| Formula | Symmetry | Method | Result |
|---|---|---|---|
| HfAl4Si2C6 | P-3m1, No. 164 | DFT (r2SCAN) | enthalpy of formation -0.3 eV per atom |
| Ni11V8O32 | P-1, No. 2 | r2SCAN+U | V/N 11 Å³/atom |